Calculated properties

1. Pmn21 WTe2(001) on F-43m GaN(110): r2SCAN+rVV10 shortest distance across 2.99 Å, interface dipole -0.59 eV
2. ZrSi₂(021) (Cmcm) on a TlBiS₂(0001) (R3̄m) substrate: r2SCAN+rVV10 shortest distance across 2.88 Å, interface dipole 0.88 eV
3. La₂O₃(0001) (P3̄m1) on a C(111) (Fd3̄m) substrate: r2SCAN+rVV10 shortest distance across 1.42 Å
4. W(100) (Im3̄m) on a GeTe(112̄0) (R3m) substrate: r2SCAN+rVV10 shortest distance across 2.50 Å, interface dipole -0.10 eV
5. Ni₂Si(101) (Pnma) on a MgB₄(100) (Pnma) substrate: r2SCAN+rVV10 shortest distance across 1.97 Å
6. Pt(111) (Fm3̄m) on a PbI₂(0001) (P6₃mc) [4H polytype] substrate: r2SCAN+rVV10 shortest distance across 2.74 Å, interface dipole 1.19 eV
7. CoSi₂(110) (Fm3̄m) on a Ca₃Ti₂O₇(100) (Cmc2₁) substrate: r2SCAN+rVV10 shortest distance across 1.70 Å, interface dipole 3.19 eV
8. Cr₂AlC(0001) (P6₃/mmc) on a CdS(0001)A (P6₃mc) substrate: r2SCAN+rVV10 shortest distance across 2.25 Å, interface dipole 0.46 eV